At the PBEsol level, Cd3ZnS3Te (Pm) (+1% biaxial strain in the (010) plane) shows a cell volume per atom of 26 Å^3/atom.
According to r2SCAN, TiIrCu2 (P4/mmm) has a ρ_calc of 11.57 g/cc, a mean nearest-neighbor separation of 2.584 Å, a length of lattice vector a of 3.654 Å, a c-axis lattice parameter of 3.946 Å and an average nearest-neighbor distance at the 12-coordinate Cu site of 2.654 Å.
According to r2SCAN, NiSiO3 (R-3) (-0.75% uniaxial strain along [0001]) has a magnetic moment of 0.4 μ_B/atom.
At the AM05 level, VWSi2C4 (P3m1) (on the lattice of HfWSi2C4) shows a calculated band-gap energy of 0.0 eV.
According to DD-PBE0, BaAg2SnS2Se2 (C2) (+1% biaxial strain in the (001) plane) has a calculated band-gap energy of 1.3 eV.
At the HISS level, intermetallic RhSn2 (I4/mcm) (-1% biaxial strain in the (001) plane) (remark: without LO-TO splitting) shows a highest optical phonon frequency at Γ of 244 1/cm.
According to AM05, ZrMn2Co2Cu (Imm2) (remark: not the ground state) has a magnetic moment of 0.6 μ_B/atom.
At the r2SCAN+D3(BJ) level, the iridium tin selenide IrSnSe4 (C2/m) (-1.6% biaxial strain in the (100) plane) shows an electronic DOS in a window of about ±0.2 eV centered on the Fermi energy of 0.639 states/eV per atom, a strain energy per atom of 6.108 meV/atom and a mean in-plane stress σ∥ (positive = tensile) of -2.601 GPa.
At the SevenNet-0+D3(BJ) (machine-learned potential) level, Cs2ThCl4IBr (Cm) shows a maximum zone-centre vibrational frequency of the computational cell of 283.1 1/cm and a ΔE_mix vs. C2/m Cs2ThCl4Br2 and C2/m Cs2ThCl4I2 of 2.468 meV/atom.
At the rVV10 level, the zinc bismuth bromide ZnBiBr (Cmcm) shows a cell volume per atom of 32 Å^3/atom.
According to r2SCAN+D3(BJ)-ATM, CsCdSbCl6 (P312) (remark: doubtful) has an effective mass of electrons of 1.40 m_0.
According to PBEsol, In2GeSTe2 (Fmm2) has a length of lattice vector a of 5.924 Å, a unit cell dimension b of 5.930 Å, a c-axis lattice parameter of 17.57 Å, a ρ_calc of 6.342 g/cc, a mean nearest-neighbor separation of 2.786 Å and a nearest-neighbor distance averaged over Ge atoms of 2.572 Å.
At the WC level, the calcium magnesium phosphide CaMg2P2 (P-3m1) (-3.6% uniaxial strain along [0001], other dimensions held) shows a calculated band-gap energy of 1.1 eV.
According to PBE0+SOC, BeCd3STe3 (P3m1) has a calculated band-gap energy of 1.6 eV.
At the PET-OMAD-S (machine-learned potential) level, Ca2SSe (R-3m) (+1.5% biaxial strain in the (0001) plane) shows a direction-averaged lattice contribution to the thermal conductivity at 300 K of 7.696 W/mK, a κph(300 K) perpendicular to the c axis of 7.529 W/mK, a c-axis κ_lat at 300 K of 8.029 W/mK and a lattice thermal conductivity (κxx + κyy + κzz)/3 at 300 K with one isotope per element of 8.028 W/mK.
According to r2SCAN, intermetallic SrMg (Pm-3m) has an electronic DOS in a window of about ±0.2 eV centered on the Fermi energy of 0.878 states/eV per atom, a ⟨vF⟩ of 5.235 10⁵ m/s, a direction-averaged Drude plasma frequency of 4.710 eV and a mean ρ0 × λ over crystal directions of 14.32 10⁻¹⁶ Ω m².